Simulation summary

Compound & Symmetry & lab value & Method & Result \\
\hline
trigonal VTa2O6 & P-31m, no. 162 & - & r2SCAN+U & Ta 5d orbital occupancy per atom 2.3; occupied Ta 5d band centre relative to the VBM -6.29 eV; V 3d orbital occupancy per atom 3.4; occupied V 3d band centre relative to the VBM -0.60 eV; O 2p orbital occupancy per atom 4.9; occupied O 2p band centre relative to the VBM -4.93 eV \\
tetragonal Al2Zn2Sc & I4/mmm, no. 139 & - & r2SCAN & ε″ (interband, 0.5 eV) 29; ε″ (interband, 0.75 eV) 26; ε″ (interband, 1 eV) 34; ε″ (interband, 1.25 eV) 33; ε″ (interband, 1.5 eV) 33; ε″ (interband, 2 eV) 26 \\
trigonal Pt2MgSc2La & P-3m1, no. 164 & - & r2SCAN & bare Drude plasma energy 3.44 eV; lowest bare plasma energy over all polarisations 3.36 eV; energy of the lowest-lying plasmon 12.12 eV; plasmonic figure of merit −ε′/ε″ at 633 nm 0.13; solar-weighted absorptance of an optically thick sample 44 %; light transmittance τv of a 10 nm layer 31 % \\
trigonal MoFe2Sr3O9 & P-3m1, no. 164 & - & r2SCAN+U & average volume of strontium atoms by Bader partitioning 15.9 Å3; average volume of iron atoms by Bader partitioning 7.3 Å3; average volume of molybdenum atoms by Bader partitioning 8.1 Å3; average volume of oxygen atoms by Bader partitioning 12.7 Å3 \\
orthorhombic Fe2Ca2O5 & Fmmm, no. 69 & Fe2Ca2O5 (Pnma): ordered moment = 4.5 μB (for Fe, 4.2 K) & r2SCAN+U & largest local spin moment inside an integration sphere 3.88 μB; stabilization energy of the best altermagnetic state over the best competing magnetic state -38 meV per magnetic atom \\
tetragonal AuFr2Br7 & I4/mmm, no. 139 & - & r2SCAN+rVV10 shifted to the HSE06 gap & n(0) 2.39; electronic contribution to the dielectric constant 5.72; index of refraction n for 589 nm light 3.35; birefringence in the long-wavelength limit 0.222; refractive-index anisotropy at 589 nm 0.437; photon energy at which the direct absorption coefficient reaches 1 μm⁻¹ 2.03 eV \\
beta-Sn4Ir & - & - & r2SCAN & compression modulus 83 GPa \\
monoclinic Be2TlKCl6 & C2/c, no. 15 & - & r2SCAN+rVV10 & main component Vzz of the EFG tensor at K -1.32 ×10²¹ V/m²; electric field gradient asymmetry η at the potassium nucleus 0.66; size of the K NMR quadrupolar coupling CQ 1.92 MHz; highest ν_NQR(K) 1.03 MHz; main component Vzz of the EFG tensor at Tl -7.00 ×10²¹ V/m²; electric field gradient asymmetry η at the thallium nucleus 0.88 \\